First-principles data

We ran ωB97X-D3(BJ) on the gas-phase abstraction Cu(P(CH3)3)(acac) + CH3 → Cu(P(CH2)(CH3)2)(acac) + CH4 (acac: acetylacetonate) and found that its ΔS_rxn at 298 K and 1 bar is -12.3 J/(mol K) and its vibrational zero-point term in Δ_rH is 6.2 kJ mol⁻¹.